Computed values

Q: What does ωB97X-D3(BJ) give for gaseous WOS2⁺ (doublet, rearranged, cation of: oxodisulfidotungsten)?
A: The W Hirshfeld charge is 0.97 e, the O Hirshfeld charge is -0.20 e, the Hirshfeld charge per S atom is 0.11 e, the Hirshfeld spin density on W is 0.96, the Hirshfeld spin density on O is -0.03 and the unpaired spin population on each sulfur from Hirshfeld analysis is 0.03.

Task: estimate the DFT-r2SCAN result for an O vacancy near the interface of HfO2 on Si(001) (1.0 Å into the amorphous HfO2 from interface 2, the lower (001) face of Si against HfO2, at a site bonded to 1 Hf + 1 Si) (remark: one site in one model; shallow levels aren't counted).
Answer: most stable charge state over the full Si bandgap 0.00 e

Task: estimate the r²SCAN+rVV10 result for a freestanding Hf0.5Zr0.5O2 membrane with (110) faces and 8 cation layers, derived from the polar oIII polymorph (Pca2_1) (c-axis polarization, alternating hafnium and zirconium planes, H2O uptake of 3 per 37 Å² per side) (remark: not checked against measurements).
Answer: surface stress f along the 5.06 Å cell axis (f > 0 for tension) -0.62 N/m, diagonal component of the surface stress tensor perpendicular to the 5.06 Å lattice vector (tension taken as positive) -0.64 N/m and unsigned shear surface stress along the cell's 5.06 Å side 0.00 N/m

Task: estimate the DFT-PBEsol result for the band of the rock of CH3 bonded to Si (the 3rd highest in wavenumber of 3 such; 2 modes per cell) at the reacting site after the step N-H* + SiMe3Cl → N-SiMe2Cl* + CH4 on β-Si3N4(0001) covered with NH2 (6.0 nm⁻²) and NH (6.0 nm⁻²) (lateral cell size 1.5 nm²) (remark: not checked against measurements; the product may have lower forms).
Answer: out-of-plane IR intensity per cell 1.8 km/mol

Task: estimate the r²SCAN+rVV10 result for B substituting for Si at the coincidence interface of C54 TiSi2(001) with two sheets of graphene (substituting on the most open Si site, one solute atom per 0.59 nm², matched at 1:4 surface cells, rotated by 0.1°, graphene strained by -2.8% and -3.4%, with a the shortest axis and c the longest) (remark: not checked against measurements; an idealized interface, with no sites tried inside the graphene; the solute relaxes over 1 Å off that site).
Answer: energy of the segregated solute minus that of the solute on a substitutional site in bulk TiSi2 -1.11 eV

Task: estimate the DFT (LDA) result for wurtzite Al0.67Sc0.33N with La on 2.08% of the cation sites (stress-free, one quasi-random Al31Sc16LaN48 cell, uniform polarization reversal through the layered hexagonal structure) (remark: the same calculation in r2SCAN+rVV10 missed its lab check; real films switch at far lower fields).
Answer: ideal coercive field from the steepest point of the switching energy profile, forward 10.3 MV/cm and E_c,int from the path's maximum slope, backward direction 10.4 MV/cm

Task: estimate the LAK on r²SCAN geometries result for an O atom (bonded to 3 In and 1 Zn; 3.30 Å from the defect) at an O vacancy holding one H (charge +1; as H on metal; the missing O was bonded to 2 In and 2 Ga; nearest metals Ga at 1.8 Å, Ga at 2.0 Å, In at 2.3 Å, In at 2.4 Å and Ga at 3.4 Å) in amorphous InGaZnO_x (In/Ga/Zn molar ratio 4/1/1) (remark: such values missed their lab check; a learned potential made the glass).
Answer: C_Q(¹⁷O) -2.08 MHz

Q: What does DFT-PBEsol give for wurtzite GaN with Mg on 12.5% of the cation sites and compensating vacancies on 4.17% of the N sites (stress-free, one quasi-random Ga42Mg6N46 cell, lowest unconstrained path found for polarization reversal in 48 formula units) (remark: not checked against measurements)?
A: The polarization switching barrier is 88.7 meV per formula unit.